Computed values

* NiCl2* → NiCl* + Cl* on Al/Ni-terminated NiAl(110) with 7.5 preadsorbed CH3 per nm², slab area 0.94 × 10⁻¹⁴ cm² per cell: rev-vdW-DF2 (remark: this method puts whole depositions too far uphill; the layer rearranges into a higher form than its reference, and a lower one may exist; the layer rearranges into a lower form than its reference; an adsorbed state may be short-lived; the layer has a lower arrangement that the search missed) reaction energy relative to isolated adsorbed species, without coadsorbate interactions -0.95 eV
* the reaction AlH(CH3)2* → AlH(CH3)* + CH3* on Al-terminated RuAl(100) precovered with 13.0 F per nm², 1.07 nm² cell: RPBE//rev-vdW-DF2 (remark: this method puts whole depositions too far uphill; the surface itself rearranges; a bond is so stretched that an adsorbate may be little more than its pieces; the layer rearranges into a higher form than its reference, and a lower one may exist) reaction energy relative to isolated adsorbed species, without coadsorbate interactions -1.34 eV
* the reaction HCOOH* → HCOO* + H* on Ir(111) precovered with 1.9 (Cp) per nm², 1.61 nm² cell: rev-vdW-DF2 (remark: not checked against measurements; the layer has a lower arrangement that the search missed) reaction energy relative to isolated adsorbed species, without coadsorbate interactions -0.75 eV